NbO12P3Zr [R3c] was studied in r2SCAN, where its energy above the convex hull equals 0.0 meV per atom, its cohesive energy Ec equals 6.11 eV per atom and its density equals 3.09 g/cm3.